Computed values

| Formula | Space group | Case | Method | Result |
|---|---|---|---|---|
| Zr₄Al | I4/m, No. 87 | - | r²SCAN | DOS near EF (about ±0.2 eV) 1.191 states/eV per atom |
| Ca₂Pd₂Ga | C2/c, No. 15 | (100) surface, 19.1 Å slab | BEEF-vdW | DOS near EF (about ±0.2 eV) 0.451 states/eV per atom |
| RuNiCuAl₂ | I4mm, No. 107 | (100) surface, 8.9 Å slab | MVS | DOS near EF (about ±0.2 eV) 0.491 states/eV per atom |
| Ir₄Pt₅ | I4/mmm, No. 139 | (110) surface, 11.7 Å slab | v2-sregTM | DOS near EF (about ±0.2 eV) 1.614 states/eV per atom |
| Ta₃W₂C₅ | Immm, No. 71 | (010) surface, 8.8 Å slab | rMS-RPBEl | DOS near EF (about ±0.2 eV) 0.371 states/eV per atom |
| Nd₂Fe₂O₃Se₂ | I4/mmm, No. 139 | - | EV93 | DOS near EF (about ±0.2 eV) 1.263 states/eV per atom; electron spin polarization in an energy window around EF 65.84 %; maximum spin magnetic moment on a single atom 3.275 μ_B |
| CsCl-type neptunium monotelluride | - | - | rVV10 | DOS near EF (about ±0.2 eV) 2.812 states/eV per atom; average Fermi velocity 0.777 10⁵ m/s; electron spin polarization in an energy window around EF 95.43 %; maximum spin magnetic moment on a single atom 4.284 μ_B |
| ScMoC₂ | P6₃/mmc, No. 194 | (11-20) surface, 7.8 Å slab | HSE06 | DOS near EF (about ±0.2 eV) 0.355 states/eV per atom |